Calculated properties

amorphous Al₂O₃ with 7.2 OH/nm², reaction [C6H6N]* + Mo(MeCp)(CO)2(NO) → [C6H6N]Mo(MeCp)(CO)(NO)* + CO (Mo(MeCp)(CO)2(NO) = dicarbonyl(methylcyclopentadienyl)(nitrosyl)molybdenum) at a full inhibitor layer of aniline (bound by aniline + OH* → C6H6N* + H2O; 4.5 per nm²), less one molecule per cell,, simulation cell cross-section 1.11 nm² | r²SCAN+rVV10 (remark: an unconfirmed saddle; one patch of a glass that a learned potential made; the slab has a lower form) | reacting Mo-N distance at the transition state: 2.54 angstrom | reacting Mo-C distance at the transition state: 2.36 angstrom
bare TiN(100), reaction Mo(NtBu)2(NMe2)2 → Mo(NtBu)2(NMe2)* + NMe2* (Mo(NtBu)2(NMe2)2 = bis(tert-butylimido)bis(dimethylamido)molybdenum) at a full inhibitor layer of bis(dimethylamino)dimethylsilane (bound by SiMe2(NMe2)2 → SiC4H12N* + C2H6N*; 1.1 per nm²), 1.78 nm² cell | r²SCAN+rVV10 | reacting Mo-N distance at the transition state: 2.90 angstrom | reacting N-Ti distance at the transition state: 2.22 angstrom